Calculated properties

| compound | symmetry | system | functional | remark | result | experiment |
|---|---|---|---|---|---|---|
| ZrCd2 | I4/mmm | - | DFT (PBEsol) | - | V/N 20.4 A^3/atom | - |
| LiCuF4 | P21/c | - | DFT (r2SCAN) | - | site magnetic moment (max.) 1.16 μ_B; volume magnetization μ<sub>0M</sub> 0.00 T; ferromagnetic stabilization energy relative to the lowest competing magnetic order -103 meV per magnetic atom | - |
| Mn2 Ni1 Sb3 Ti3 | Imm2 | - | DFT (r2SCAN) | - | site magnetic moment (max.) 2.76 μ_B; volume magnetization μ<sub>0M</sub> 0.20 T; abs(P(E<sub>F</sub>)) 72 %; ferromagnetic stabilization energy relative to the lowest competing magnetic order 39 meV per magnetic atom | - |
| Er1 Ir1 Ru1 Zr1 | F-43m | (110) surface plane | DFT (r2SCAN) | - | surface formation energy 1.86 J/m2 | - |
| Ra2PbTiO6 | Amm2 | - | DFT (r2SCAN) | - | G 67 GPa; modulus of elasticity 166 GPa | - |
| F5 K1 Pd1 | P2<sub>1</sub>2<sub>1</sub>2<sub>1</sub> | - | DFT (r2SCAN) | - | calculated energy gap 1.91 eV | - |
| Ga3 K1 P4 Zn1 | R3m | temperature: 300 | hybrid DFT (HSE06) | - | largest eigenvalue of the κ<sub>l</sub> tensor at 300 K (HSE06 + BTE) 13.10 W/m·K; mean phonon thermal conductivity κ<sub>ph</sub> at 300 K for isotopically pure material (Boltzmann transport, HSE06) 9.67 W/m·K; HSE06-BTE ratio of four-phonon to total scattering for heat-conducting modes at T = 300 K 16.0 %; phonon mean-free-path at a normalised accumulated thermal conductivity of 0.5 at 300 K (Peierls–Boltzmann equation, HSE06) 38.6 nm; HSE06 lattice thermal conductivity in the a direction at 300 K from the phonon BTE 13.10 W/m·K; lattice thermal conductivity along the b axis at 300 K from the Boltzmann transport equation with HSE06 13.10 W/m·K | - |
| Al8 Ba1 Ca1 | P4/mmm | spin-orbit: if heavy | anisotropic Eliashberg theory in r2SCAN | - | anisotropic Eliashberg T<sub>c</sub> (r2SCAN, with any spin-orbit correction) 0.2 K | - |
| InAsS4 | I-4 | - | DFT (r2SCAN) | - | ion-clamped dielectric constant (r²SCAN) 5.52 | - |
| HfZr2Pd | Cmcm | - | DFT (r2SCAN) | - | spin polarization P of the electric current (P < 0 for minority spin) 0.00 %; lowest plasma frequency ω<sub>p</sub> along any direction 2.28 eV; maximum plasma frequency over all directions 2.61 eV; resistivity × mean free path (ρλ) 20.5 10⁻¹⁶ Ω m²; best-axis ρλ product 18.3 10⁻¹⁶ Ω m²; resistivity times electron mean free path along the axis where the product is largest 23.9 10⁻¹⁶ Ω m² | - |
| Cu1 Ga3 P2 Se2 | P-4m2 | - | DFT (r2SCAN) | - | LTC in the direction of easiest heat flow at 300 K from the phonon Boltzmann equation at the r2SCAN level 12.40 W/m·K | - |
| ZrPt3 | P63/mmc | (10-12) surface | r2SCAN+rVV10 | - | vacuum work function 4.64 eV | - |
| barium molybdate | P2<sub>1</sub>/c | - | r2SCAN+U | - | calculated smallest valence-to-conduction band separation at the same k-point 4.73 eV | BaMoO4 (scheelite, I41/a): optical gap 4.47 eV (powder, ball-milled 30 min at 850 rpm, crystallite size 27 nm, UV-Vis absorption) |
| Hg2 Ni3 O8 Sb1 | P4<sub>3</sub>2<sub>1</sub>2 | - | r2SCAN+U | - | G 39 GPa; modulus of elasticity 107 GPa | - |
| Al8 As1 Ca12 Sb15 | Pm | (100) surface plane | DFT (r2SCAN) | - | surface formation energy 0.64 J/m2 | - |
| Fe1 Pd4 | I4/m | - | r2SCAN+DMFT at 600 K with a fixed double counting, paramagnetic, with an assumed rate for phonons | - | electrical resistivity at 600 K from dynamical mean-field theory 79 μΩ-cm | - |
| Li1 Ni2 P2 | I4/mmm | (102) surface plane, no spin | DFT (r2SCAN) | - | vacuum work function 4.25 eV | - |
| Ga2 Ge1 O5 | P-1 | temperature: 300 | Boltzmann equation in r2SCAN | - | lattice thermal conductivity (κ<sub>xx</sub> + κ<sub>yy</sub> + κ<sub>zz</sub>)/3 at 300 K (r2SCAN, BTE) 9.72 W/m·K; smallest principal value of the lattice thermal conductivity tensor at 300 K calculated with the r²SCAN functional 8.20 W/m·K; ratio of maximum to minimum directional lattice thermal conductivity at 300 K from the Boltzmann transport equation with the r2SCAN functional 1.41; r2SCAN Boltzmann-equation mean phonon linewidth relative to frequency at 300 K 1.68 %; fractional contribution of intermode tunnelling to κ<sub>ph</sub> at T = 300 K from the phonon Boltzmann equation in r2SCAN 6.32 % | - |
| Re6IrB3 | P63mc | (0001) surface | DFT (r2SCAN) | - | surface formation energy 3.25 J/m2 | - |
| La2 O11 Ti4 | P2<sub>1</sub> | - | HSEsol | - | calculated smallest valence-to-conduction band separation at the same k-point 3.99 eV; calculated fundamental gap including spin–orbit effects 3.92 eV; crystal density 5.66 g cm⁻³; energy relative to competing phases 98 meV per atom | - |
| Cu1 Li1 Te1 | F-43m | (111) surface plane | DFT (r2SCAN) | may be polar | surface formation energy 0.63 J/m2 | - |
| Nb3 Si8 Tc1 | P4/mmm | - | DFT (r2SCAN) | - | magnetic moment per atom 0.00 Bohr magnetons per atom | - |
| S2 Sn1 Sr1 | Pm | - | r2SCAN+rVV10 | - | G 23 GPa; modulus of elasticity 58 GPa | - |
| I6 Li1 Ta1 | R-3 | temperature: 900, bands: hse06, carriers: holes, doping: 19 | strained cells' stresses (r2SCAN+rVV10) | - | longitudinal modulus used as AMSET input 35 GPa | - |
| KFe3Ti3NbO12 | R3 | - | r2SCAN+U | without LO-TO splitting | highest Γ-point phonon frequency 787 cm^-1 | - |
| BaRu3O6 | Cmcm | (203) surface | DFT (r2SCAN) | may be polar | surface formation energy 1.17 J/m2 | - |
| N4 Ti1 Zr2 | Pnma | (301) surface plane | DFT (r2SCAN) | may be polar | surface formation energy 1.65 J/m2 | - |
| B4 O8 Si1 | C2 | temperature: 300 | Boltzmann equation in r2SCAN | - | average κ<sub>L</sub> (r2SCAN, 300 K) 54.3 W/m·K; lattice thermal conductivity along the least conductive direction at 300 K (BTE, r2SCAN) 48.46 W/m·K; ratio of maximum to minimum directional lattice thermal conductivity at 300 K from the Boltzmann transport equation with the r2SCAN functional 1.26; r2SCAN Boltzmann-equation mean phonon linewidth relative to frequency at 300 K 0.47 %; fractional contribution of intermode tunnelling to κ<sub>ph</sub> at T = 300 K from the phonon Boltzmann equation in r2SCAN 0.43 % | - |
| NaBi4Mg2O4F9 | Cmc21 | - | HSEsol | - | magnetic moment per atom 0.00 Bohr magnetons per atom | - |
| baddeleyite-type niobium oxynitride | - | - | a fit to the RPA's screening (on r2SCAN's bands) | - | inverse screening length μ 1.49 Å⁻¹ | - |
| Ba3 Ge2 La2 S4 | R-3m | - | r2SCAN+rVV10 | - | E<sub>f</sub> -1.98 eV per atom | - |
| N3 Zr4 | P4/mmm | (201) surface plane | DFT (PBEsol) | - | surface formation energy 1.89 J/m2 | - |